First-principles data

crystal  symmetry  system  theory  remark  result
SmBiO  P4/nmm, No. 129  -  DFT-r2SCAN  4f moments left out  net magnetization 0.0 μB per atom
Cs₂TlScF₆  Fm3̄m, No. 225  -  DFT-HSE06  -  calculated band gap 6.2 eV
monoclinic iron orthoniobate  P2/c, No. 13  -  r2SCAN+rVV10  -  net magnetization 0.0 μB per atom
LiFeRhO₄  Imma, No. 74  -  r2SCAN+U  -  highest magnetic moment on any atom 3.64 μB; μ_0M_s 0.65 T; unsigned degree of spin polarisation at E_F 100 %; energy change from FM to the most stable non-FM ordering 30.5 meV per magnetic atom
La₃InC  Pm3̄m, No. 221  -  DFT-r2SCAN  -  atomic volume 29 Å³/atom
RbMn₂CuAs₂  I4/mmm, No. 139  transition: Néel  r2SCAN+rVV10 fit to orders, mean field  -  mean-field Néel temperature T_N from energy mapping 1286 K
NaAuF2  R-3m  -  DFT-r2SCAN  -  ΔH_f -1.9 eV/atom
Gd₃AlO₆  Cmc2₁, No. 36  -  DFT-PBE  -  highest magnetic moment on any atom 6.80 μB; μ_0M_s 0.00 T; energy change from FM to the most stable non-FM ordering -6 meV per magnetic atom
CsWOF₅  Imm2, No. 44  -  r2SCAN+rVV10  -  net magnetization 0.0 μB per atom
MnCl₃ (manganese trichloride)  C2/m, No. 12  -  r2SCAN+rVV10  -  calculated minimum direct band gap 1.07 eV
Mg₂In₂Se₅  Imm2, No. 44  -  r2SCAN+rVV10  -  ΔH_f -1.0 eV/atom
CuSc2O4  I4/mmm  -  r2SCAN+rVV10  -  ΔH_f -2.5 eV/atom